DFT results

| Compound | Space group | Case | Theory | Remark | Result |
|---|---|---|---|---|---|
| SiGe | P3m1 | at 2 GPa | GLLB-SC | - | hole mass (harmonic mean over directions) 0.175 m_e |
| rhombohedral Al4C3 | R-3m | -1.5% biaxial strain in the (0001) plane | LDA | - | hole mass (harmonic mean over directions) 0.826 m_e; energy relative to the unstrained cell 7.365 meV/atom; mean in-plane stress, positive in tension -7.329 GPa |
| Ba2TiPbO6 | Amm2, #38 | +3% biaxial strain in the (001) plane, other dimensions held | LDA+U | - | hole mass (harmonic mean over directions) 1.214 m_e; energy relative to the unstrained cell 24.02 meV/atom; mean in-plane stress, positive in tension 8.498 GPa |
| Ag3ClBr2 | P-3m1, #164 | - | RPBE | doubtful | hole mass (harmonic mean over directions) 0.731 m_e |
| MgSnO2 | P4/nmm, #129 | - | PBE+D3(BJ) | - | hole mass (harmonic mean over directions) 0.711 m_e |
| CsTlGe2Cl6 | P4/mmm, #123 | - | PBE | - | hole mass (harmonic mean over directions) 0.061 m_e |
| Rb3Na2Br5 | I4/mmm | +4.5% biaxial strain in the (001) plane | PBE | doubtful | hole mass (harmonic mean over directions) 1.984 m_e |
| La3YO6 | Cm | - | LDA | doubtful | hole mass (harmonic mean over directions) 2.060 m_e |
| PbGeO2 | P4/nmm, #129 | - | LDA | - | hole mass (harmonic mean over directions) 1.092 m_e |
| Mg3ScGaO6 | R3m, #160 | - | PBE | - | hole mass (harmonic mean over directions) 1.248 m_e |
| CuScSn2O6 | R3, #146 | - | LDA+U | doubtful | hole mass (harmonic mean over directions) 2.348 m_e |
| BaPbZr2O6 | I4mm, #107 | - | LDA | doubtful | hole mass (harmonic mean over directions) 1.077 m_e |